Simulation summary

CdC$_6$O$_4$Cl$_2$·3H$_2$O(0 1 1) slab (space group C2/c), terminated by O (out of OH), with H (out of OH) and Cl beneath; r2SCAN+rVV10; surface energy: 0.5 J/m^2
Ge$_5$F$_{12}$ (space group P2$_1$/c); r2SCAN+rVV10; E$_{hull}$: 6 meV atom⁻¹; atomisation energy per atom: 4.17 eV/atom; mass per unit volume: 4.07 g cm⁻³